Simulation summary

| Formula | Symmetry | System | Method | Substitutional energy [eV] |
|---|---|---|---|---|
| Nb3Te4 | P63/m | vanadium at the niobium position, 1 in 12 | GGA-PBEsol | 0.52 |